compound  space group  system  method  remark  result  lab value
CaPS3  -  neutral Ca vacancy in a sheet, 40-atom cell  DFT (PBEsol)  -  E_vac − E_CBM 6.59 eV  -
monoclinic YAgS2  P2/m  (100) slab, film thickness 19.4 Å  HISS  -  calculated band gap E_g 3.50 eV  -
tetragonal MgSc3Ru2  P4/mmm  -  r2SCAN+rVV10  -  D(E) averaged from about 0.4 eV below to about 0.4 eV above E_F 0.521 states/eV per atom  -
monoclinic ordered W0.5Mo0.5S0.5Te1.25Se0.25  Cm  -  vdW-DF-C09  doubtful: it includes the strain energy of another functional's geometry  energy of mixing ΔE_mix (reference states: WMoSSe3 and WMoSTe3, both in space group Pm) 2.205 meV atom⁻¹  -
hexagonal BaCeN2  P6_3/mmc  (11-20) slab, film thickness 3.6 Å  HISS  -  calculated E_g (direct) 1.449 eV  -
monoclinic NiNb2S4Se2  C2/m  2D sheet, 1-layer slab  HSE06+D3(BJ)  -  D(E) averaged from about 0.2 eV below to about 0.2 eV above E_F 0.141 states/eV per atom  -
monoclinic SrMg5Se6  C2/m  -  ωB97X  -  calculated band gap E_g 7.69 eV  -
hexagonal HfCrAs  P-62m  -  HSE03  -  calculated band gap E_g 0.00 eV  -
tetragonal MnFeCo2Ni4  P4mm  Ni-site Zn (next to 4 Co, 4 Fe and 4 Ni), sublattice concentration 1/16  r2SCAN meta-GGA  -  D(E) averaged from about 0.4 eV below to about 0.4 eV above E_F 0.695 states/eV per atom; spin polarization near the Fermi level -51.78 %; total spin magnetic moment of the cell 49 μB; largest on-site spin moment 3.561 μB  -
La2Ru2Ga2C  -  (100) film, about 13 Å thick (on the ordered crystal's own axes), with Al for the outermost Ga  DFT (PBEsol)  -  calculated band gap E_g 0.00 eV  -
hexagonal PuCl3  P6_3/m  -  DFT (PBEsol)  -  ΔE_f -2.08 eV/atom  formation enthalpy -230 kcal/mol (298 K)
CaF2  Fm-3m  K substituting for Ca, 25% K  PBEsol+D3  -  total spin magnetic moment of the cell 1 μB; largest on-site spin moment 0.123 μB  -